AgH4MoNSe4 [I-4], on the lattice of AgH4MoNS4 | vdW-DF-C09 | calculated VBM–CBM gap: 0.68 eV
Hf2MoCN2 [Imm2, #44] | SevenNet-l3i5 (machine-learned potential) (remark: without LO-TO splitting) | highest optical phonon frequency at Γ: 588 cm^-1
Mg2SeTe [R3m], -3.6% biaxial strain in the (0001) plane, other dimensions held | PET-OMat-S (machine-learned potential) | lowest Γ-point phonon frequency excluding acoustic modes (imaginary reported as negative): 34.79 cm^-1
Nb2Al [Fmmm, #69] | PBEsol | average volume per atom: 16.9 A^3/atom
Cd3ZnSeTe3 [Cm] | PBEsol | a: 14.73 Å | lattice parameter b: 4.440 Å | unit-cell parameter c: 7.683 Å | theoretical density: 5.795 g/cm3 | mean NN distance: 2.641 Å | β (conventional cell): 99.77 °
MgNa2SnSSe3 [Cm, #8] | HSE06 | calculated E_g (direct): 2.182 eV
HgCd5S2Te4 [P3m1, #156] | PBEsol | lowest Γ-point phonon frequency excluding acoustic modes (imaginary reported as negative): 16.25 cm^-1 | direction-averaged lattice contribution to the thermal conductivity at 300 K: 1.493 W m-1 K-1 | κ_L (⊥ c, 300 K): 1.687 W m-1 K-1 | mean phonon thermal conductivity κ_ph at 300 K, excluding phonon-isotope scattering: 1.503 W m-1 K-1
RhIn2 [I4/mcm, #140] | AM05 | average volume per atom: 19.7 A^3/atom
MgTa2Sn [P4/mmm, #123], cell parameters taken from MgZr2Sn | HSE06 | D(E) averaged from about 0.2 eV below to about 0.2 eV above E_F: 0.429 states/eV per atom | mean Fermi speed: 4.820 10⁵ m/s
ordered Fr3SeI0.5Br0.5 [P-6m2, #187], +2% (0001) biaxial strain | PET-MAD-S 1.6 (machine-learned potential) | average volume per atom: 61.9 A^3/atom
Ba2CdWO6 [I4/m], at 6 GPa | r2SCAN+D3(BJ)-ATM | average volume per atom: 13.9 A^3/atom
ordered ZnGe0.5Si0.5P2 [I-4, #82] | PET-OMAD-S+D3(BJ) (machine-learned potential) | G_VRH: 50.59 GPa | polycrystalline Young's modulus (Hill): 128.1 GPa | elastic stiffness constant C11: 137.0 GPa | elastic stiffness constant C12: 69.01 GPa | elastic stiffness constant C13: 68.75 GPa | elastic stiffness constant C33: 134.1 GPa
CoB [Pnma, #62], +3% (010) biaxial strain | r2SCAN | lowest Γ-point phonon frequency excluding acoustic modes (imaginary reported as negative): 173.5 cm^-1
Ag2NiSn [P4/mmm] | PBEsol | formation energy per atom: 0.03 eV per atom
VZrS3Te [P3m1, #156] | PBEsol+DMFT | largest paramagnetic-state d-shell local moment at long times: 1.286 μB | max. instantaneous d moment: 2.151 μB | quasiparticle mass enhancement: 2.373
AlB4N5 [R3m], -0.5% biaxial strain in the (0001) plane | r2SCAN (remark: without LO-TO splitting) | highest optical phonon frequency at Γ: 1269 cm^-1